GaSiO₃ (space group P3̄1m), temperature: 1500, phases: crystal by DFT (r2SCAN) → AIMD crystal volume at 1500 K 11.76 Å³ per atom